Computed values

compound; space group; system; method; remark; result
La2YCuO6; P2/m; -; SevenNet-0 (machine-learned potential); -; energy of formation -2.74 eV per atom
TiAuB; Cmcm; -; DFT (PBEsol); -; volume 12.3 Å³ per atom
Ta6Nb; R-3; -; hybrid DFT (HSE06); -; lowest optical phonon at the zone centre (negative if imaginary) 74.03 cm⁻¹
W₄NbC₅; Amm2; -; DFT (LDA); -; density of states within about 0.2 eV of the Fermi level 0.330 states/eV per atom
SnPb₂CGe₂; I-4m2; -; SevenNet-0 (machine-learned potential); doubtful: it relaxed to a cell whose proportions differ from the given one's by over 8%; energy of formation 0.67 eV per atom
AlBAsSb; Pmm2; (001) plane strained biaxially by +1%; SCAN; -; volume 21.0 Å³ per atom
LaAuGa₆; P4/mmm; (100) plane strained biaxially by +1%; PET-OMat-S (machine-learned potential); -; lowest optical phonon at the zone centre (negative if imaginary) 45.79 cm⁻¹
Co₃Al₂Si; P4/mmm; -; DFT (r2SCAN); without LO-TO splitting; top optical phonon 408 cm⁻¹